Calculated properties

## homoepitaxial Ag adatom on Ag(110)
r2SCAN+rVV10 results
closest Ag separation at the energetically most favourable adsorption site: 2.70 Å
had at the global-minimum site (zero at the clean surface's outermost atom): 1.25 Å
q_Bader at the most stable adsorption site: -0.02 e
magnitude of the adatom's Hirshfeld magnetic moment (spin only) at the lowest-energy site: 0.00 μB